DFT results

| compound | case | theory | remark | result |
|---|---|---|---|---|
| H-Ge(110) surface with each top Ge atom singly terminated | etch step (*Ge)(*GeH)2GeH + H2O(g) + H2O(g) → (*Ge)(*GeH)GeH(OH) + *GeH2 + H2O(g) (H2O breaking the Ge-Ge chain bond, with a second H2O as the proton's relay), 1.36 nm² slab model | transition-state theory on HSE06-D3(BJ)//r2SCAN+rVV10 | r2SCAN+rVV10 missed its lab check on barriers | log10 of the rate constant of crossing the barrier in s⁻¹ (from the adsorbed state, 25 °C) -24.5; log10 of the rate constant of crossing the barrier in s⁻¹ (from the adsorbed state, 250 °C) -10.4; log10 of the rate constant of crossing the barrier in s⁻¹ (from the adsorbed state, 600 °C) -3.0 |
| non-crystalline SiO$_2$ carrying 4.1 Si-CH$_3$ moieties per nm² | etch step (*O)2Si(CH3)2 + HF(g) + NH3(g) → (*O)2SiF(CH3) + CH4(g) + NH3(g) (HF replacing CH3, with NH3 as the proton's relay), cleavage of the 1.84 Å bond of the Si initially coordinated by O at 1.64 and 1.65 Å and C at 1.84 and 1.85 Å, cell area 1.45 nm² | transition-state theory on HSE06-D3(BJ)//r2SCAN+rVV10 with a ωB97M-V cluster correction | r2SCAN+rVV10 missed its lab check on barriers; a higher saddle may lie on the way; may include the release of crowding strain; one patch of a glass that a learned potential made; one site of one small amorphous model | log10 of the rate constant of crossing the barrier in s⁻¹ (from the adsorbed state, 25 °C) -14.5; log10 of the rate constant of crossing the barrier in s⁻¹ (from the adsorbed state, 250 °C) -3.6; log10 of the rate constant of crossing the barrier in s⁻¹ (from the adsorbed state, 600 °C) 2.2 |
| Si(001)-(2×1):H with one Ge atom in the nearest like top-layer position not directly bonded to the reaction site, which is itself not part of the H coverage | reaction SiHCl3(g) → SiHCl2* + Cl* (dissociative adsorption) at the two atoms of one dimer (bare Si and bare Si), lateral cell area of 2.36 nm² | transition-state theory on rev-vdW-DF2//r2SCAN+rVV10 | r2SCAN+rVV10 missed its lab check on barriers | log10 of the rate constant of crossing the barrier in s⁻¹ (from the adsorbed state, 800 °C) 10.9; log10 of the rate constant of crossing the barrier in s⁻¹ (from the adsorbed state, 1000 °C) 11.0 |
| otherwise H-covered Si(001)-2×1 with rebonded SB steps | reaction AsH3(g) → AsH2* + H* (dissociative adsorption) at the two atoms of the upper terrace's last dimer (bare Si and bare Si), 4.73 nm² cell | transition-state theory on HSE06-D3(BJ)//r2SCAN+rVV10 with a ωB97M-V cluster correction | r2SCAN+rVV10 missed its lab check on barriers | log10 of the rate constant of crossing the barrier in s⁻¹ (from the adsorbed state, 800 °C) 9.8; log10 of the rate constant of crossing the barrier in s⁻¹ (from the adsorbed state, 1000 °C) 10.3 |
| H-passivated InP(001) with a 2×2 reconstruction | reaction Ga(C2H5)3(g) + H* → Ga(C2H5)2* + C2H6(g) (exchange with a surface group; the molecule's C atom bonds to the surface group's H atom, and the rest of the molecule stays on the surface) at a surface P atom, one H atom per surface dimer, 1.39 nm² supercell | transition-state theory on HSE06-D3(BJ)//r2SCAN+rVV10 | not checked against measurements | log10 of the rate constant of crossing the barrier in s⁻¹ (from the adsorbed state, 400 °C) 5.9; log10 of the rate constant of crossing the barrier in s⁻¹ (from the adsorbed state, 550 °C) 7.1; log10 of the rate constant of crossing the barrier in s⁻¹ (from the adsorbed state, 700 °C) 8.0 |
| H-passivated GaN(0001), except at the reaction site | reaction OH* + H* → O* + H2(g) (elimination from an adsorbed fragment; the group's H leaves with the other site's H) at two neighbouring top atoms (Ga-OH and Ga-H), H on 3 of every 4 surface atoms, 1.05 nm² slab cell | transition-state theory on rev-vdW-DF2//r2SCAN+rVV10 | not checked against measurements; the surface rearranged as it relaxed | log10 of the rate constant of crossing the barrier in s⁻¹ (700 °C) 5.4; log10 of the rate constant of crossing the barrier in s⁻¹ (900 °C) 6.5; log10 of the rate constant of crossing the barrier in s⁻¹ (1100 °C) 7.3 |
| bare IrO2(110) | etch step Cl2(g) → 2 Cl (each on 1 Ir) (Cl2 breaking its Cl-Cl bond), 1.20 nm² cell | transition-state theory on RPBE//r2SCAN+rVV10 | not checked against measurements; the saddle may be that of another motion | log10 of the rate constant of crossing the barrier in s⁻¹ (from the adsorbed state, 25 °C) 10.9; log10 of the rate constant of crossing the barrier in s⁻¹ (from the adsorbed state, 250 °C) 11.5; log10 of the rate constant of crossing the barrier in s⁻¹ (from the adsorbed state, 600 °C) 11.8 |
| amorphous InGaZnO4 with 6.9 OH per nm² | reaction O-AlMe2* + H2O → O-AlMe(OH)* + CH4 (co-reactant's ligand exchange; following O-H* + AlMe3 → O-AlMe2* + CH4; the grafted Al is bonded to one O and one OH of the surface), 1.16 nm² cell | transition-state theory on rev-vdW-DF2//r2SCAN+rVV10 | r2SCAN+rVV10 missed its lab check on barriers; one patch of a glass that a learned potential made; other bonds change too; the barrier may be largely the molecule's release from another site | log10 of the rate constant of crossing the barrier in s⁻¹ (from the adsorbed state, 300 °C) 5.8; log10 of the rate constant of crossing the barrier in s⁻¹ (from the adsorbed state, 400 °C) 6.8 |
| hydroxylated anatase TiO$_2$(001) with 4.7 terminal OH/nm² | etch step *Ti + *OH + HF(g) + NH3(g) → *Ti-F + H2O(g) + NH3(g) (HF turning OH into H2O, with NH3 as the proton's relay), A = 1.28 nm² per surface cell | transition-state theory on r2SCAN+rVV10 | not checked against measurements; a barrierless path may exist; a higher saddle may lie on the way; the products lie above the transition state; the saddle covers only a later part of the step | log10 of the rate constant of crossing the barrier in s⁻¹ (from the start of the path, 25 °C) 11.8 |
| H-terminated Si(001)-(2×1) apart from the reaction site, with one subsurface Sb atom directly below the reaction site | reaction Cl* + H* → HCl(g) (recombinative desorption) at neighbouring atoms of two dimers in one row (Si-Cl and Si-H), lateral cell area of 2.36 nm² | transition-state theory on rev-vdW-DF2//r2SCAN+rVV10 | r2SCAN+rVV10 missed its lab check on barriers; the products lie above the transition state | log10 of the rate constant of crossing the barrier in s⁻¹ (400 °C) 0.4; log10 of the rate constant of crossing the barrier in s⁻¹ (600 °C) 3.4; log10 of the rate constant of crossing the barrier in s⁻¹ (800 °C) 5.3; log10 of the rate constant of crossing the barrier in s⁻¹ (1000 °C) 6.6 |
| otherwise clean Si(001)-2×1 with one C atom as the first atom's dimer partner | reaction H* + H* → H2(g) (recombinative desorption) at neighbouring atoms of two dimers in one row (Si-H and Si-H), lateral cell area of 2.36 nm² | transition-state theory on HSE06-D3(BJ)//r2SCAN+rVV10 | r2SCAN+rVV10 missed its lab check on barriers | log10 of the rate constant of crossing the barrier in s⁻¹ (400 °C) -2.1; log10 of the rate constant of crossing the barrier in s⁻¹ (600 °C) 1.5; log10 of the rate constant of crossing the barrier in s⁻¹ (800 °C) 3.7; log10 of the rate constant of crossing the barrier in s⁻¹ (1000 °C) 5.2 |
| clean (0001) surface of AlN with aluminum adatoms in a 2×2 pattern | reaction NH3(g) → NH2* + H* (dissociative adsorption; NH2 goes to the Al rest atom and H to the Al adatom) at an adatom and the nearest rest atom (bare Al and bare Al), lateral cell size 1.00 nm² | transition-state theory on r2SCAN+rVV10 | this method missed its lab check on barriers | log10 of the rate constant of crossing the barrier in s⁻¹ (from the adsorbed state, 1100 °C) 10.0; log10 of the rate constant of crossing the barrier in s⁻¹ (from the adsorbed state, 1350 °C) 10.5; log10 of the rate constant of crossing the barrier in s⁻¹ (from the adsorbed state, 1600 °C) 10.9 |
| H-passivated Si$_{0.25}$Ge$_{0.75}$(001) with a 2×1 reconstruction | reaction H* + H* → H2(g) (recombinative desorption) at the two atoms of one dimer (Si-H and Si-H), lateral cell area of 2.51 nm² | transition-state theory on r2SCAN+rVV10 | this method missed its lab check on barriers; one random arrangement of the alloy | log10 of the rate constant of crossing the barrier in s⁻¹ (300 °C) -9.2; log10 of the rate constant of crossing the barrier in s⁻¹ (400 °C) -5.8; log10 of the rate constant of crossing the barrier in s⁻¹ (500 °C) -3.3 |
| β-Si3N4(0001) with 6.0 NH2 and 6.0 NH per nm² | reaction N-H* + Hf(NEt2)4 → N-Hf(NEt2)3* + HNEt2 (first ligand exchange), 1.50 nm² cell | transition-state theory on r2SCAN+rVV10 | this method missed its lab check on barriers | log10 of the rate constant of crossing the barrier in s⁻¹ (from the adsorbed state, 100 °C) -2.0; log10 of the rate constant of crossing the barrier in s⁻¹ (from the adsorbed state, 200 °C) 1.1; log10 of the rate constant of crossing the barrier in s⁻¹ (from the adsorbed state, 300 °C) 3.1; log10 of the rate constant of crossing the barrier in s⁻¹ (from the adsorbed state, 400 °C) 4.5 |
| hydroxylated (0001) surface of α-Al$_2$O$_3$ with a bridging OH density of 15.3 nm⁻² | reaction O-H* + Ta(NMe2)5 → O-Ta(NMe2)4* + HNMe2 (first ligand exchange), lateral cell area of 1.37 nm² | transition-state theory on r2SCAN+rVV10 | this method missed its lab check on barriers | log10 of the rate constant of crossing the barrier in s⁻¹ (from the adsorbed state, 100 °C) -2.4; log10 of the rate constant of crossing the barrier in s⁻¹ (from the adsorbed state, 200 °C) 0.9; log10 of the rate constant of crossing the barrier in s⁻¹ (from the adsorbed state, 300 °C) 3.1; log10 of the rate constant of crossing the barrier in s⁻¹ (from the adsorbed state, 400 °C) 4.6 |
| otherwise unpassivated GaAs(110) surface | reaction Ga(CH3)2* → GaCH3* + CH3* (decomposition of an adsorbed fragment; the group's CH3 moves to a surface Ga atom that is bonded to its site, and its Ga atom bonds to a surface As atom that is two bonds from its site) at two bonded surface atoms (Ga-CH3 and As-Ga(CH3)2), lateral cell area of 1.35 nm² | transition-state theory on r2SCAN+rVV10 | this method missed its lab check on barriers; a lower path may exist | log10 of the rate constant of crossing the barrier in s⁻¹ (400 °C) 7.8; log10 of the rate constant of crossing the barrier in s⁻¹ (550 °C) 8.7; log10 of the rate constant of crossing the barrier in s⁻¹ (700 °C) 9.4 |